| Compound | Case | Theory | Remark | ΔE_r for forming the adsorbed products from the non-interacting reactants, with the surface annealed [eV] |
|---|---|---|---|---|
| bare C54 TiSi2(001) surface | reaction SiMe3(NMe2) → SiMe3* + NMe2* (with further changes of bonds; SiMe3(NMe2) = (dimethylamino)trimethylsilane), lateral cell area: 1.57 nm² | optB88-vdW//r2SCAN+rVV10 | not checked against measurements; other bonds change too; the slab has a lower form | -1.32 |